[r2SCAN on HSE06 geometries] rutile GeO2 (space group P42/mnm), Hg_Ge, charge +1, spin 1/2, about D2h symmetry, nucleus: Ge with 6 O at 1.84 to 1.92 Å, 2.96 Å from the atom with the most spin, mean of 2 alike (remark: the isotropic part lacks core polarization): ⁷³Ge Fermi contact hyperfine interaction = 2.46 MHz, ⁷³Ge dipolar hyperfine constant T (A∥ = a_iso + 2T) = -0.04 MHz
[PBEsol on HSE06 geometries] monoclinic ZrO2, Sc_Zr-Ge_Zr, charge 0, spin 1/2, about C1 symmetry, nucleus: Ge with 6 O at 1.86 to 2.02 Å, part of the defect, 1.86 Å from the atom with the most spin (remark: a lower, rearranged state exists; the isotropic part lacks core polarization): ⁷³Ge Fermi contact hyperfine interaction = 7.03 MHz, ⁷³Ge dipolar hyperfine constant T (A∥ = a_iso + 2T) = 0.16 MHz
[HSE06] Ge, v_Ge-P_Ge, at the measured lattice, charge 0, spin 1/2, about Cs symmetry, nucleus: Ge with 4 Ge at 2.45 to 2.46 Å, 4.16 Å from the atom with the most spin (remark: probably depends on the cell's size; sensitive to the k-mesh; rough, as it's sensitive to the k-mesh; the isotropic part lacks core polarization): ⁷³Ge Fermi contact hyperfine interaction = -6.74 MHz, ⁷³Ge dipolar hyperfine constant T (A∥ = a_iso + 2T) = -2.18 MHz
[DD-PBE0 on HSE06 geometries] zinc-blende SiGe, Mn_Si, an ordered alloy, charge -2, spin 5/2, about Td symmetry, nucleus: Ge with 4 Si at 2.39 to 2.41 Å, 6.06 Å from the atom with the most spin, mean of 12 alike (remark: the isotropic part lacks core polarization): ⁷³Ge Fermi contact hyperfine interaction = -1.35 MHz, ⁷³Ge dipolar hyperfine constant T (A∥ = a_iso + 2T) = -0.12 MHz
[r2SCAN on HSE06 geometries] sapphire (Al2O3), Zn_Al-Ge_Al, charge +1, spin 1/2, about C1 symmetry, nucleus: Ge with 6 O at 1.81 to 1.96 Å, part of the defect, 3.22 Å from the atom with the most spin (remark: the isotropic part lacks core polarization): ⁷³Ge Fermi contact hyperfine interaction = 1.04 MHz, ⁷³Ge dipolar hyperfine constant T (A∥ = a_iso + 2T) = -0.04 MHz